Ni3PdO4 (space group No. 69) / r2SCAN / average distance from Ni to its 4 nearest neighbors 1.878 Å
NiAgO2 (space group No. 10) / r2SCAN / average distance from Ni to its 4 nearest neighbors 1.858 Å
La4Ir4NiPd (space group No. 12) / r2SCAN / average distance from Ni to its 4 nearest neighbors 2.537 Å / average distance from Pd to its 4 nearest neighbors 2.729 Å